Calculated properties

## TaReSi in P-62m, (10-10) surface, 17.8 Å film
DFT-r2SCAN results
density of states within about 0.2 eV of the Fermi level: 0.419 states/eV per atom

## AlN₈ScY₆ in P2/m
DFT-r2SCAN results
lattice constant a: 5.856 Å
lattice constant b: 3.361 Å
lattice constant c: 11.11 Å

## Cr23C6 in Fm-3m, N substituting for C, 1 in 6
SevenNet-0 (machine-learned potential) results
substitution energy: -0.29 eV

## Al₂GaInN₄ in P4̄2c, P atom occupying a N lattice site, 1 in every 16 substituted
AM05 results
calculated widest gap near the Fermi level: 0.933 eV
calculated gap between filled and empty levels: 0.933 eV

## Ti3Mn5In in Imm2
DFT-r2SCAN results
remark: doubtful: it includes the strain energy of another functional's geometry
energy of formation: 0.16 eV per atom

## GaInP₂ in Pmc2₁
DFT-r2SCAN results
volume: 22.9 Å³ per atom

## MgO₂Sn in Pmm2, two-dimensional crystal, layer number N = 1
HISS results
remark: doubtful
electron affinity: 1.69 eV

## Pd₈W in I4/mmm
EAM (force field) results
shear modulus (Hill average): 39.07 GPa
Young's modulus (Hill average): 108.7 GPa
elastic constant C11: 246.9 GPa
elastic constant C12: 109.1 GPa
elastic constant C13: 150.6 GPa
elastic constant C33: 188.2 GPa

## Ga₅In₂P₃Sb₄ in R3m
DFT-r2SCAN results
energy of formation: -0.28 eV per atom

## Ga₂LaMgNi₂ in P3̄m1
DFT-r2SCAN results
lattice constant a: 4.201 Å
lattice constant c: 7.067 Å
density: 6.456 g/cm³
mean distance to the nearest neighbour: 2.606 Å
shortest distance between two atoms: 2.455 Å

## AgAu3Ga4O8 in R-3m
MACE-MPA-0 (machine-learned potential) results
energy of formation: -1.31 eV per atom

## PdAuBi4 in P21/c
DFT-HSE06 results
calculated band gap: 0.00 eV

## Ir₃Rh, film, in (0001) orientation,, ~11 Å thick
DFT (LDA) results
work function: 5.86 eV

## PoGa2Se4 in I4/m
PET-MAD-S 1.6 (machine-learned potential) results
bulk modulus: 23 GPa

## 2H-SnS2 in P-3m1
r2SCAN+D3(BJ) results
volume: 23.0 Å³ per atom

## Al₆Cu₂RuW in Amm2
PET-OMAD-S (machine-learned potential) results
volume: 13.9 Å³ per atom

## O₉Ti₅ in P1̄, In atom occupying a Ti lattice site (site 1 of 6), 1 in every 10 substituted
DFT-r2SCAN results
lattice constant a: 5.627 Å
lattice constant b: 7.129 Å
lattice constant c: 8.516 Å
mean distance from the doped site to its 6 nearest neighbours: 2.147 Å
change in volume per atom: 2.082 %

## Hf2Mo3Si4 in P21/c, (010) surface, 6.7 Å film
DFT-PBEsol results
work function: 3.89 eV

## Heusler AlCu₂Ti, Cr atom occupying a Cu lattice site, 1 in every 16 substituted
DFT-HSE06 results
substitution energy: 1.15 eV

## As₂Ga₆NP₃ in Pm, neutral antisite Ga on the P sublattice (site 3 of 3), 24-site supercell
DFT-HSE06 results
calculated gap between filled and empty levels: 0.000 eV

## AuSiAs in P1, P substituting for Si (site 2 of 2), 1 in 12
DFT-HSE06 results
substitution energy: 0.32 eV

## IrRuSi₂Sr(100) in I4̄m2, 8.3 Å thick
DFT-r2SCAN results
mean distance to the nearest neighbour: 2.501 Å
distance between the film's outermost nuclei: 6.803 Å
shortest distance between two atoms: 2.294 Å

## IrNi5Zn4 in P4/mmm, (101) surface, 5.2 Å film
DFT (LDA) results
remark: doubtful: it includes the strain energy of another functional's geometry
surface energy: 2.91 J/m²

## Ta₄Ti₄W₃(110) in C2/m, 13.4 Å thick
DFT-HSE06 results
work function: 4.39 eV

## TiAl2 in I4/mmm, Hg substituting for Al, 1 in 18
TM results
remark: doubtful: it includes the strain energy of another functional's geometry
substitution energy: 0.60 eV

## Ag5Se4 in I4/m
vdW-DF-C09 results
remark: doubtful: it includes the strain energy of another functional's geometry
energy of formation: 0.15 eV per atom

## Fe₂InNb(110) in Fm3̄m, 6.4 Å thick
DFT (LDA) results
remark: doubtful: it includes the strain energy of another functional's geometry
surface energy: 2.73 J/m²

## As₃Ga₂In₃P₂ in Cm, neutral antisite P on the As sublattice (next to 3 Ga and 1 In), 30-site supercell
DFT-HSE06 results
mean outward shift of the defect site's first shell of neighbours: -0.064 Å
largest shift of a host atom: 0.067 Å

## BaAu2GeTe4 in I222, (010) surface, 4.0 Å film
DFT-HSE06 results
electron affinity: 3.64 eV

## CuGe₂La₂Ni in P6̄m2
SevenNet-l3i5 (machine-learned potential) results
volume: 21.7 Å³ per atom

## B₂CRh₂Y in Fmmm
DFT-PBEsol results
bulk modulus: 219 GPa

## Cs₃F₆Ir(010) in C2/m, 9.6 Å thick
DFT-HSE06 results
calculated band gap: 3.26 eV